Task: estimate the SevenNet-l3i5 (machine-learned potential) result for ordered Ta2.5Nb2.5Mn in Pmmm, no. 47 (superlattice period 1 + 1).
Answer: formation energy 0.03 eV per atom

Q: What does DFT (PBEsol) give for YHf2N3 in P-3m1?
A: The volume is 12.1 Å³ per atom.

Q: What does hybrid DFT (HSE06) give for Cr2Rh in Fd-3m, no. 227?
A: The density of states within about 0.4 eV of the Fermi level is 0.504 states/eV per atom.

Q: What does DFT (r2SCAN) give for B2CPt2Y in I4/mmm, no. 139?
A: The volume is 12.8 Å³ per atom.

Q: What does DFT (r2SCAN) give for Al2Te3 in I41md?
A: The volume is 35.9 Å³ per atom.

Q: What does hybrid DFT (HSE06) give for CCsN in R3m, no. 160?
A: The lattice constant a is 5.868 Å, the lattice constant c is 7.894 Å, the density is 3.363 g/cm³, the mean distance to the nearest neighbour is 1.867 Å and the mean distance from Cs to its 8 nearest neighbours is 3.441 Å.
As measured, CCsN (Pm-3m) has a density of 3.34 g/cm³.

Q: What does DFT (r2SCAN) give for AuPb2PdY4 in P-1, no. 2 (superlattice period 2 + 2)?
A: The density is 8.503 g/cm³, the mean distance to the nearest neighbour is 2.978 Å, the lattice constant a is 6.136 Å, the lattice constant b is 8.114 Å, the lattice constant c is 8.987 Å and the mean distance from Pd to its 9 nearest neighbours is 3.084 Å.

Task: estimate the DFT (r2SCAN) result for BaCu3Si in P4/nmm, no. 129.
Answer: formation energy -0.13 eV per atom

Task: estimate the DFT-LDA result for BaSb2 in P21/m.
Answer: density of states within about 0.4 eV of the Fermi level 0.242 states/eV per atom

Q: What does rigid-ion Morse (force field) give for ordered Sr0.5Ca0.5O in R-3m, no. 166 (superlattice period 2 + 2)?
A: The volume is 15.2 Å³ per atom.

Task: estimate the DFT (PBEsol) result for Pt2Cu3Ag3 in R-3m (2 + 2 superlattice).
Answer: density of states within about 0.4 eV of the Fermi level 0.405 states/eV per atom

Task: estimate the PET-MAD-S 1.6 (machine-learned potential) result for AuPd2Sn in Fm-3m, no. 225.
Answer: bulk modulus 125 GPa

Task: estimate the DFT (r2SCAN) result for Co8Cu2TaW in P-4m2, no. 115 (superlattice period 1 + 1) (remark: doubtful: a missing or small moment may come from starting with too little spin, or none).
Answer: formation energy 0.19 eV per atom

Task: estimate the PET-OMat-S (machine-learned potential) result for LaYC4 in P4/mmm (1 + 1 superlattice).
Answer: formation energy -0.23 eV per atom

Q: What does DFT (r2SCAN) give for Co3Mn in P4/mmm, no. 123 (remark: doubtful: it includes the strain energy of another functional's geometry)?
A: The formation energy is -0.11 eV per atom.

Q: What does DFT (r2SCAN) give for Y3PSb2 in I4/mmm?
A: The density of states within about 0.4 eV of the Fermi level is 0.117 states/eV per atom.

Task: estimate the DFT (PBEsol) result for TiGeO4 in P-421m (2 + 2 superlattice).
Answer: volume 10.0 Å³ per atom

Task: estimate the DFT (PBEsol) result for HfTiWAl2Ga in P2/m (2 + 2 superlattice).
Answer: volume 16.4 Å³ per atom

Task: estimate the mBEEF result for Cu4LaLi2P4Y in P-3m1, no. 164 (superlattice period 2 + 2).
Answer: density of states within about 0.4 eV of the Fermi level 0.068 states/eV per atom

Task: estimate the r²SCAN-L result for Fe3Ni3C2 in P321 (1 + 1 superlattice).
Answer: reflectance at 589 nm 53.31 %, refractive index at 589 nm 2.814, extinction coefficient at 589 nm 3.092, refractive index at 193 nm 1.413 and extinction coefficient at 193 nm 2.092

Q: What does hybrid DFT (HSE06) give for BCrMo in P4/nbm, no. 125 (superlattice period 2 + 2)?
A: The calculated band gap is 0.00 eV.

Q: What does mTASK give for AgCl3FeI in P1, no. 1?
A: The net magnetic moment is 0.83 μB per atom.

Task: estimate the MVS result for AuFeY2 in P4/mmm, no. 123 (remark: doubtful).
Answer: largest spin moment on one atom 2.681 μB

Q: What does vdW-DF give for Ir10TaTi in Pmmm, no. 47 (superlattice period 1 + 1)?
A: The density of states within about 0.4 eV of the Fermi level is 0.766 states/eV per atom.

Task: estimate the hybrid DFT (HSE06) result for AsPSiZn in P-4, no. 81 (superlattice period 2 + 2).
Answer: formation energy -0.33 eV per atom

Task: estimate the MACE-MPA-0 (machine-learned potential) result for CrNa2Se4Ti in P2/m, no. 10.
Answer: formation energy -0.99 eV per atom

Q: What does DFT (PBEsol) give for CGdRh3 in Pm-3m, no. 221?
A: The formation energy is -0.50 eV per atom.

Task: estimate the SevenNet-0 (machine-learned potential) result for AlCr2Fe in Immm, no. 71.
Answer: volume 11.7 Å³ per atom

Q: What does hybrid DFT (HSE06) give for CoIrSc2 in Fm-3m, no. 225?
A: The formation energy is -0.92 eV per atom.

Task: estimate the DFT-LDA result for ZrTaSTe3 in P3m1.
Answer: density of states within about 0.4 eV of the Fermi level 0.470 states/eV per atom

Q: What does DFT (r2SCAN) give for RbAgCdSe2 in I-4m2 (remark: doubtful)?
A: The hole mass (harmonic mean over directions) is 1.389 m_e.

Task: estimate the BEEF-vdW result for ordered Ba1.5Sr1.5SnO in R-3m, no. 166 (superlattice period 2 + 2).
Answer: formation energy -1.51 eV per atom